Computed values

r2SCAN+rVV10 gives the ligand transfer F* + AlCl2(CH3) → Cl* + AlFCl(CH3), which hands Cl to a top Al atom (originally bonded to 2 O and 2 F) on fluorinated α-Al₂O₃ (0001) surface with an F coverage of 10.2 nm⁻² (surface area of 1.37 nm² per cell) (remark: the starting site has a lower form) a Cl-Al separation at the saddle point (bond formed in the reaction) of 2.14 angstrom, an Al-F separation at the saddle point (bond formed in the reaction) of 1.75 angstrom, an aluminum-chlorine distance in the transition-state geometry, for the bond that breaks of 3.15 angstrom, a fluorine-aluminum distance in the transition-state geometry, for the bond that breaks of 1.86 angstrom and a lower limit of the imaginary vibrational frequency at the transition state of 125 cm⁻¹.